{"formula": "MgV4O10", "sg": "P-1", "case": "(01-1) surface, ending in O (out of VO) over V (out of VO) and O, from the bulk band edges", "xc": "r2SCAN+U", "ionization energy [eV]": 7.32}
{"formula": "ZnCd4Se5", "sg": "#160", "case": "Se antisite on the Zn site", "xc": "r2SCAN+rVV10 with HSE06 band edges", "unpaired-electron count n_unp at a net charge of +1": 1, "unpaired-electron count n_unp at a net charge of 0": 0.00, "unpaired-electron count n_unp at a net charge of -1": 1}
{"formula": "ScBi3O6", "sg": "#148", "case": "H at an interstitial site", "xc": "r2SCAN with HSE06 band edges", "(+/-) charge transition level above the VBM [eV]": 2.50, "(+/-) charge transition level below the CBM [eV]": 0.96}
{"formula": "BaZn3B2O6F2", "sg": "#147", "case": "neutral Zn vacancy, Wyckoff position 2d (1/3, 2/3, 0.29), Zn-rich conditions", "xc": "r²SCAN", "energy of formation [eV]": 6.18}
{"formula": "Mo2RuSe4", "sg": "#2", "case": "F at the Se position, Wyckoff position 2i (0.28, 0.79, 0.78), at the chemical potential limit that most favours the defect", "xc": "r2SCAN with HSE06 band edges", "formation energy for EF in the middle of the band gap [eV]": 1.12}
{"formula": "VCuRb2S4", "sg": "#70", "case": "neutral vanadium vacancy, V-rich conditions", "xc": "r2SCAN+rVV10", "energy of formation [eV]": 5.85}
{"formula": "CuCrP2S6", "sg": "P21/c", "case": "(001) surface, ending in 6 S over Cu", "xc": "r2SCAN+rVV10", "surface energy σ [J/m²]": 0.16}
{"formula": "CdCa9O10", "sg": "#12", "case": "Li at the Cd position", "xc": "r2SCAN with HSE06 band edges", "remark": "further charges may be stable", "unpaired-electron count n_unp at a net charge of 0": 1, "unpaired-electron count n_unp at a net charge of -1": 0.00}
{"formula": "K2Zn(H2P2O7)2·2H2O", "sg": "#2", "case": "native O interstitial", "xc": "HSE", "(2+/+) charge transition level above the VBM [eV]": 0.95, "(2+/+) charge transition level below the CBM [eV]": 6.19, "(+/0) charge transition level above the VBM [eV]": 1.99, "(+/0) charge transition level below the CBM [eV]": 5.14, "(0/-) charge transition level above the VBM [eV]": 3.22, "(0/-) charge transition level below the CBM [eV]": 3.91}
{"formula": "Ga2Al2As2O9", "sg": "Pbam", "case": "As on Ga's site", "xc": "r2SCAN with HSE06 band edges", "remark": "further charges may be stable", "free-to-bound emission linewidth at 300 K (electron capture in charge state +2) [eV]": 0.76}
{"formula": "Sc2Se2S", "sg": "#12", "case": "H at an interstitial site", "xc": "DD-RSH-CAM", "(+/-) charge transition level above the VBM [eV]": 1.66, "(+/-) charge transition level below the CBM [eV]": 0.14}
{"formula": "Ba2BiIrO6", "sg": "P-1", "case": "(110) surface, ending in O over 2 Ba, from the bulk band edges", "xc": "r²SCAN", "ionization energy [eV]": 2.27}